Calculated properties

1. Ce2AsTe3 (space group No. 115): r²SCAN+rVV10 formation energy -1.47 eV per atom
2. RbCuNb3Cl9 (space group P-1): r2SCAN meta-GGA formation energy -1.55 eV per atom
3. Sc2Ni12Si7 (space group No. 147): r2SCAN meta-GGA formation energy -0.65 eV per atom
4. La6AtO12 (space group No. 148): r2SCAN meta-GGA formation energy -3.07 eV per atom
5. Hf2TiIr3 (space group No. 71): r2SCAN meta-GGA formation energy -1.04 eV per atom
6. Ba2ScGaTe5 (space group No. 36): r²SCAN+rVV10 formation energy -1.47 eV per atom
7. TaV3Ga2 (space group No. 12): r2SCAN meta-GGA formation energy -0.18 eV per atom
8. Zn2MnF6 (space group No. 146): r²SCAN+U formation energy -2.65 eV per atom
9. AgPbPuCl6 (space group No. 102): r²SCAN+rVV10 formation energy -1.68 eV per atom
10. Y3ScAg2 (space group P4/mmm): r2SCAN meta-GGA formation energy -0.18 eV per atom
11. TlAu(IO3)4 (space group No. 5): r2SCAN meta-GGA formation energy -0.33 eV per atom
12. Mo3RuB3 (space group No. 63): r2SCAN meta-GGA formation energy -0.40 eV per atom
13. Rb2Te3 (space group No. 71): r²SCAN+rVV10 formation energy -0.87 eV per atom
14. LaCoBN (space group No. 129): r2SCAN meta-GGA formation energy -0.97 eV per atom
15. Nb2Fe5GeB2 (space group No. 127): r2SCAN meta-GGA formation energy -0.22 eV per atom
16. Rh2Zn5 (space group No. 55): r2SCAN meta-GGA formation energy -0.41 eV per atom